Simulation summary

Crystal & Symmetry & Case & measured & Method & Remark & Result \\
\hline
Mn$_2$LaGe$_2$N & Cmmm & under biaxial strain of +2% in the (001) plane & - & PET-OMat-S (machine-learned potential) & - & V/N 16.1 A^3/atom \\
CdCuKS$_2$ & Cmme & - & - & DFT-LDA & - & maximum zone-centre vibrational frequency of the computational cell 418.3 cm^-1 \\
YCrF6 & R-3 & - & - & GGA-PBEsol & without LO-TO splitting & highest Γ-point phonon frequency 641 cm^-1 \\
Al$_4$InCuY & P4/mmm & - & - & SevenNet-l3i5 (machine-learned potential) & - & G$_{Hill}$ 25.33 GPa; VRH Young's modulus 68.84 GPa; elastic stiffness c11 117.3 GPa; elastic stiffness c12 62.39 GPa; elastic stiffness c13 64.83 GPa; elastic stiffness c33 111.3 GPa \\
V$_2$HfCN$_2$ & I4mm & - & - & GGA-PBEsol & - & basal-plane resistivity scaling figure of merit (ρ$_{0λ}$) 5.277 10⁻¹⁶ Ω m²; ρλ along the c-axis 54.86 10⁻¹⁶ Ω m²; Poisson's ratio (Voigt–Reuss–Hill average) 0.251; aggregate compressional wave velocity V$_P$ 7.500 km s⁻¹; polycrystalline transverse sound velocity 4.324 km s⁻¹; Debye temperature from elastic constants 668.2 K \\
valentinite (antimony sesquioxide) & - & - & refractive index 2.35 (orthorhombic, at 589 nm) & GGA-PBEsol & - & average ε$_∞$ 5.598; orientationally averaged refractive index in the long-wavelength limit 2.366 \\
Nb2SeS3 & Cm & - & - & r²SCAN+D3(BJ) & - & mean nearest-neighbour (NN) distance of selenium for a coordination number of 3 2.607 Å; mean nearest-neighbour (NN) distance of sulfur for a coordination number of 3 2.471 Å \\
CsRbLi4BiSb & Pmm2 & at 8 GPa & - & PET-OMat-S (machine-learned potential) & - & lowest zone-center optical phonon frequency (negative if imaginary) 52.31 cm^-1 \\
MoTeS$_4$ & P2/m & under biaxial strain of +2% in the (100) plane & - & PBEsol+SOC & - & density of states within about 0.2 eV of the Fermi energy 0.361 states/eV per atom; maximum spin magnetic moment on a single atom 1.654 Bohr magnetons; maximum on-site orbital magnetic moment (absolute value) 0.052 Bohr magnetons \\
Ag$_3$Pd$_5$ & Cmmm & +0.8% strain applied along the [010] axis & - & PET-OMAD-S (machine-learned potential) & - & lowest zone-center optical phonon frequency (negative if imaginary) 92.20 cm^-1 \\
Ga$_2$ZnGeO$_6$ & P$\bar{3}$m1 & - & - & r²SCAN+D3(BJ) & - & V/N 11.0 A^3/atom \\
Nb$_2$TiZrN$_2$ & Pm & keeping the ZrTiMo$_2$N$_2$ lattice & - & HISS & - & density of states within about 0.2 eV of the Fermi energy 0.218 states/eV per atom \\